1. InK3Br4 [I4/mmm]: an optimally tuned hybrid (PBE-based) tuned amount of Fock exchange in the short range 44.0 %, spread of the WF selected for tuning 5.02 Å²
2. CrSe2O6 [P21/c]: r²SCAN+rVV10 formation energy -1.23 eV per atom
3. NiKO2 [Pmmn]: r²SCAN+U maximum on-site magnetic moment 1.78 Bohr magnetons, magnetization 0.00 T, energy change from FM to the most stable non-FM ordering -129 meV per magnetic atom
4. CrNaH4 [P21]: HSE net magnetic moment μ 0.00 μB/atom
5. CrAgF5 [C2/c], transition: Curie: PBE+U linear response, mean field mean-field Curie temperature from linear-response theory 326 K
6. ordered Ga0.5Al1.5O3 [P2]: GGA-PBE formation energy -2.67 eV per atom
7. MnReY [Imma]: r²SCAN formation energy -0.13 eV per atom
8. CoMgLa2O6 [P21/c]: r²SCAN+U net magnetic moment μ 0.00 μB/atom